First-principles data

Task: estimate the AMSET without the carriers' screening of phonons (r2SCAN's bands fitted to HSE06's, with spin-orbit coupling) result for monoclinic InMg2N4Sb (#7) (temperature: 900, bands: hse06, carriers: electrons, doping: 19).
Answer: S (AMSET, ne = 10¹⁹ cm⁻³, T = 900 K) -233 uV/K, (S²σ)_max (n-type, T = 900 K, AMSET) 5.0 μW/(cm K²), n-type PF_max at 900 K (AMSET, best axis) 5.2 μW/(cm K²), ratio of the maximum n-type power factor along the best axis to the worst-axis power factor at the same carrier concentration (AMSET, 900 K) 1.0 and peak dimensionless figure of merit for electron carriers at 900 K with an assumed phonon thermal conductivity κph 0.34